Simulation summary

CsAu<sub>2</sub>Cl<sub>3</sub> [Cmcm, #63]
functional: GGA-PBE
remark: doubtful
hole effective mass (harmonic mean over directions): 1.050 m_e

Tl<sub>2</sub>InBiF<sub>6</sub> [Fm-3m, #225]
functional: PET-OMat-S (machine-learned potential)
remark: without LO-TO splitting
highest Γ-point phonon frequency: 426 1/cm